DFT results

According to DFT (r2SCAN), amorphous Ir45Ta55 with one added Sb atom (starting positions at the largest voids, after relaxation, mean over sites) (remark: a learned potential made the glass) has a q_Bader(Sb) at the lowest-barrier saddle point of -0.12 e, an atomic volume of Sb from Bader analysis, saddle point of the easiest hop of 19.7 Å3, a magnetic moment of Sb at the saddle point of the lowest-barrier hop of 0 μ_B and a nearest-neighbor distance of Sb at the saddle point of the lowest-barrier hop of 2.53 Å.
According to r2SCAN on r2SCAN+rVV10 geometries, a Sb atom (in C3H9ClSbSiTe; bonded to Cl and Te, and to O of the surface) of the adsorbed product of the step O-SbCl2* + Te(SiMe3)2 → O-SbCl(Te(SiMe3))* + SiMe3Cl (earlier: SbCl3 binds at O-H and loses Cl as HCl) on OH-terminated α-cristobalite SiO2(101) bearing 4.9 single Si–OH groups per square nanometer (surface concentration Γ = 0.61 nm⁻²) (remark: the product may have lower forms; less sure, as electrons probably drifted into a level that the hole pulls down) has a net Bader charge of the core-ionized antimony atom, core-hole charge included of 1.60 e and a screening electrons gained by the adsorbate with the core hole (Bader count, which overstates charge transfer) of 0.22.